Simulation summary

ScTlCs2I6 [R-3] was studied in r2SCAN+rVV10, where its mean net atomic charge of Cs from Bader analysis equals 0.85 e, its mean net atomic charge of Tl from Bader analysis equals 0.59 e, its mean net atomic charge of Sc from Bader analysis equals 1.81 e and its mean net atomic charge of I from Bader analysis equals -0.68 e.